First-principles data

At the HSE06 hybrid DFT level, the P_N–Al_Ga center in wurtzite gallium mononitride (net spin 1 μB at charge +1 and 0 μB at charge 0) (remark: the pair isn't bound at some charges; such values missed their lab check) shows an effective phonon energy at charge +1, +1/0 configuration coordinate of 34 meV, a reorganisation energy λ for q = 0, starting at the q = +1 equilibrium geometry of 0.46 eV, a dimensionless Huang–Rhys coupling constant S for the defect relaxing in charge state 0 from its charge +1 geometry of 9.2, an effective phonon energy at charge 0, +1/0 configuration coordinate of 41 meV and an emission bandwidth at 0 K for electron capture by a center of charge +1 of 0.39 eV. According to HISS, the Si_Hf–Si_Hf center in baddeleyite-type hafnium(IV) oxide (net spin 1 μB at charge +1 and 0 μB at charge 0) (remark: such values missed their lab check) has an effective phonon energy at charge +1, +1/0 configuration coordinate of 29 meV, a reorganisation energy λ for q = 0, starting at the q = +1 equilibrium geometry of 2.00 eV, a dimensionless Huang–Rhys coupling constant S for the defect relaxing in charge state 0 from its charge +1 geometry of 56, an effective phonon energy at charge 0, +1/0 configuration coordinate of 33 meV and an emission bandwidth at 0 K for electron capture by a center of charge +1 of 0.68 eV.